{"compound": "Ca2AsCl", "space_group": "P3m1", "system": "+1.5% biaxial strain in the (0001) plane", "method": "PET-MAD-S 1.6 (machine-learned potential)", "E_strain [meV per atom]": 2.800, "⟨σ_∥⟩ (tension positive) [GPa]": 0.980}
{"compound": "CsRbPtI6", "space_group": "F-43m", "system": "-1.6% biaxial strain in the (111) plane", "method": "CHGNet 0.3.0 (machine-learned potential)", "E_strain [meV per atom]": 0.922, "⟨σ_∥⟩ (tension positive) [GPa]": -0.241}
{"compound": "AgW4", "space_group": "Fmmm", "system": "+2.4% (001) biaxial strain, out-of-plane dimension fixed", "method": "EAM (force field)", "E_strain [meV per atom]": 32.95, "⟨σ_∥⟩ (tension positive) [GPa]": 12.78}
{"compound": "PtRhRu2", "space_group": "P3m1", "system": "[1-100] axis strained uniaxially by -1.2%", "method": "SevenNet-0 (machine-learned potential)", "E_strain [meV per atom]": 0.998, "uniaxial stress (+ tensile, − compressive) [GPa]": -1.781}
{"compound": "Ga6N5P", "space_group": "Cm", "system": "+1.5% uniaxial strain along [010]", "method": "MACE-MPA-0 (machine-learned potential)", "E_strain [meV per atom]": 1.604, "uniaxial stress (+ tensile, − compressive) [GPa]": 2.613}
{"compound": "GeSi5", "space_group": "C2/m", "system": "-1.5% [001] uniaxial strain, lateral dimensions fixed", "method": "Tersoff (force field)", "E_strain [meV per atom]": 2.707, "uniaxial stress (+ tensile, − compressive) [GPa]": -2.854}
{"compound": "Ag3Sb", "space_group": "P-6m2", "system": "biaxially strained by -2% in the (0001) plane", "method": "DFT-PBEsol", "E_strain [meV per atom]": 7.697, "⟨σ_∥⟩ (tension positive) [GPa]": -3.275}
{"compound": "orthorhombic Ca2Si", "system": "[100], [010] shear strain component = +5.4%", "method": "DFT-r2SCAN", "E_strain [meV per atom]": 8.912, "shear stress τ [GPa]": 1.917}
{"compound": "AuSn8Sb", "space_group": "C222", "system": "-2.4% biaxial strain in the (001) plane", "method": "DFT-PBE", "E_strain [meV per atom]": 4.195, "⟨σ_∥⟩ (tension positive) [GPa]": -0.811}
{"compound": "L12 Pt3Ni", "system": "-3.6% (110) biaxial strain, out-of-plane dimension fixed", "method": "MEAM (force field)", "E_strain [meV per atom]": 75.81, "⟨σ_∥⟩ (tension positive) [GPa]": -26.67}
{"compound": "rutile SnO2", "space_group": "P42/mnm", "system": "+2.4% (110) biaxial strain, out-of-plane dimension fixed", "method": "rigid-ion Morse (force field)", "E_strain [meV per atom]": 22.26, "⟨σ_∥⟩ (tension positive) [GPa]": 11.65}
{"compound": "Ir3RuO8", "space_group": "R-3", "system": "biaxially strained by -1.6% in the (0001) plane", "method": "AM05", "E_strain [meV per atom]": 10.21, "⟨σ_∥⟩ (tension positive) [GPa]": -10.64}
{"compound": "FeTeS", "space_group": "P21/c", "system": "+2% [010] uniaxial strain, lateral dimensions fixed", "method": "DFT-PBE", "E_strain [meV per atom]": 4.218, "uniaxial stress (+ tensile, − compressive) [GPa]": 3.809}
{"compound": "Ni3Co3Fe2", "space_group": "P4mm", "system": "biaxially strained by +1.5% in the (001) plane", "method": "EAM (force field)", "E_strain [meV per atom]": 1.627, "⟨σ_∥⟩ (tension positive) [GPa]": 1.420}
{"compound": "ZnCd5S6", "space_group": "P3m1", "system": "biaxially strained by -1% in the (0001) plane", "method": "DFT-PBE", "E_strain [meV per atom]": 1.399, "⟨σ_∥⟩ (tension positive) [GPa]": -0.925}
{"compound": "CdI2-type NiO2", "system": "+1.5% (0001) biaxial strain, out-of-plane dimension fixed", "method": "r2SCAN+rVV10", "E_strain [meV per atom]": 6.524, "⟨σ_∥⟩ (tension positive) [GPa]": 7.026}
{"compound": "Bi4S3Te3", "system": "two-dimensional (2D) nanosheet, +3% in-plane uniaxial strain perpendicular to the shortest lattice vector", "method": "PET-OMAD-S (machine-learned potential)", "E_strain [meV per atom]": 3.771, "uniaxial stress (tension positive) [N/m]": 1.339}
{"compound": "InB3P4", "space_group": "P-43m", "system": "[111] axis strained uniaxially by +0.8%", "method": "GFN1-xTB (tight binding)", "E_strain [meV per atom]": 0.418, "uniaxial stress (+ tensile, − compressive) [GPa]": 1.073}
{"compound": "Co4FeDy", "space_group": "P-6m2", "system": "biaxially strained by -1% in the (0001) plane", "method": "SevenNet-l3i5 (machine-learned potential)", "E_strain [meV per atom]": 1.667, "⟨σ_∥⟩ (tension positive) [GPa]": -1.931}
{"compound": "PbC2O4", "space_group": "P-1", "system": "biaxially strained by +0.5% in the (001) plane", "method": "rev-vdW-DF2", "E_strain [meV per atom]": 0.018, "⟨σ_∥⟩ (tension positive) [GPa]": 0.265}
{"compound": "rock-salt LaAs", "space_group": "Fm-3m", "system": "+1% uniaxial strain along [111]", "method": "revPBE+D3(BJ)", "E_strain [meV per atom]": 0.710, "uniaxial stress (+ tensile, − compressive) [GPa]": 0.801}
{"compound": "GeSi3", "space_group": "Fmm2", "system": "biaxially strained by +2% in the (100) plane", "method": "PET-MAD-S 1.6 (machine-learned potential)", "E_strain [meV per atom]": 8.513, "⟨σ_∥⟩ (tension positive) [GPa]": 3.060}
{"compound": "α-CsSnI3", "space_group": "Pm-3m", "system": "-0.8% uniaxial strain along [001]", "method": "DFT-PBEsol", "E_strain [meV per atom]": 0.461, "uniaxial stress (+ tensile, − compressive) [GPa]": -0.370}
{"compound": "CoY6Br10", "space_group": "P-1", "system": "[100] axis strained uniaxially by -1%", "method": "PET-OMat-S (machine-learned potential)", "E_strain [meV per atom]": 0.433, "uniaxial stress (+ tensile, − compressive) [GPa]": -0.414}